DFT results

The etch step (*O)3SiF + HCOOH(g) → (*O)2SiF(OCHO) + *OH (HCOOH breaking the Si-O back bond) on single-silanol-terminated (101) surface of α-cristobalite SiO₂ with a hydroxyl density of 4.9 nm⁻² (simulation cell of 1.63 nm²) was studied in r2SCAN+rVV10, where its slab valence band maximum (VBM) including surface states, relative to vacuum, before reaction equals -8.21 eV, its slab LUMO energy vs. vacuum before the reaction step equals -1.53 eV and its change Δp in the outward component of the cell's electric dipole moment from the starting surface to the final state with products adsorbed equals 0.06 e Å.